Compound & Symmetry & Case & Functional & Remark & Result \\
\hline
B3 Ca5 F1 O9 & Cm & - & r2SCAN meta-GGA & - & minimum first-shell distance around F 2.365 Å; longest F–neighbour distance in the first coordination sphere 2.459 Å \\
C1 F4 & C2/c & - & r2SCAN+D3(BJ) & - & minimum first-shell distance around F 1.324 Å; longest F–neighbour distance in the first coordination sphere 1.324 Å \\
C$_{4}$H$_{12}$F$_{4}$O$_{2}$Se$_{2}$Sn$_{2}$ & P$\bar{1}$ & at p = 8 GPa & r2SCAN+D3(BJ) & doubtful: two programs disagree under rVV10 & minimum first-shell distance around F 2.024 Å \\
F4 Pt1 & I4$_{1}$md & +1.5% strain along [110], no Poisson relaxation & DFT (PBEsol) & doubtful: the cell may not be fully relaxed & minimum first-shell distance around F 1.867 Å; longest F–neighbour distance in the first coordination sphere 2.047 Å \\
Au2ClF3 & C2 & - & r2SCAN+D3(BJ) & - & minimum first-shell distance around F 2.074 Å; longest F–neighbour distance in the first coordination sphere 2.153 Å \\